DFT results

compound	case	functional	remark	gas-phase electronic component of the free-energy barrier at 25 °C [kJ/mol]	implicit-solvent correction to the activation free energy at 25 °C [kJ/mol]	zero-point correction to the Gibbs free energy barrier at 25 °C [kJ/mol]	ΔH_therm contribution to ΔG‡(25 °C) [kJ/mol]	−TΔS contribution to ΔG‡ at 25 °C [kJ/mol]
the aqueous cleavage of the Si-Si bond of SiF3-SiH2SiH3 (a cluster model of silicon) by OH⁻	3 further explicit waters, etchant at 1 mol/L, associative path	ωB97M-V/SMD//B3LYP-D4	this method missed its lab check	28.6	39.8	-7.4	-0.6	1.2